{"compound": "Ni3N", "space_group": "Cmmm", "method": "the RPA on the rivals' mixture (on r²SCAN's orbitals)", "energy above the rivals' mixture by the RPA [meV per atom]": 166}
{"compound": "LiRuAl2", "space_group": "P4/mmm", "method": "the RPA on the rivals' mixture (on r²SCAN's orbitals)", "energy above the rivals' mixture by the RPA [meV per atom]": 41}
{"compound": "ScHf3C4", "space_group": "Pm-3m", "method": "the RPA on the rivals' mixture (on r²SCAN's orbitals)", "energy above the rivals' mixture by the RPA [meV per atom]": 45}
{"compound": "Er5Rh2B8", "space_group": "P-3m1", "method": "the RPA on the rivals' mixture (on r²SCAN's orbitals)", "energy above the rivals' mixture by the RPA [meV per atom]": 189}
{"compound": "Sr2ScW2N6", "space_group": "I4/mmm", "method": "the RPA on the rivals' mixture (on r²SCAN's orbitals)", "energy above the rivals' mixture by the RPA [meV per atom]": 62}